Simulation summary

According to HSE06 (partly with r2SCAN force constants) + T-matrix and Boltzmann transport, a substitutional vanadium impurity at the Si site in 4H-SiC (4H phase, silicon k position, q = +1, 1×10²⁶ defects/m³, 300 K, relaxation-time approx., no scattering by free electrons or holes) (remark: the same calculation in r2SCAN missed its lab check on dopants that give free carriers; the defect's scattering is probably a little low; from a small supercell, whose images affect the defect strongly) has a phonon frequency (below which 50% of the heat is carried) of 3.5 THz and a phonon mean free path (below which 50% of the heat is carried) of 1200 nm.